First-principles data

With r²SCAN with a full core hole, we obtain for an O atom (neighbours Zn at 1.97 Å (which has 4 O), Zn at 1.97 Å (4 O), Zn at 2.05 Å (4 O), In at 2.20 Å (6 O)) in amorphous InGaZnO4 generated with a cooling rate of 270 K/ps (non-defective cell, melt-quench realization 4, spectrum broadened by 1 eV, photon energies calibrated using the experimental ZnO peak) (remark: not checked against measurements; a learned potential made the glass) a cross section at the 1st of 3 maxima in the O K-edge NEXAFS spectrum of 1.13 Mb, an O K-edge XAS intensity at the top of peak 2 of 3 (as a cross section) of 0.40 Mb and an O K-edge XANES intensity at the top of peak 3 of 3 (as a cross section) of 0.45 Mb.
With r²SCAN with semicore states, we obtain for an In atom (bonded to 6 O at 2.08 to 2.41 Å) in a-InGaZnO (In:Ga:Zn = 2:1:1) (non-defective cell, melt-quench realization 2) (remark: such values missed their lab check, which had only other elements; a learned potential made the glass) a ¹¹⁵In quadrupole coupling C_Q (eQV_zz/h) of -264 MHz.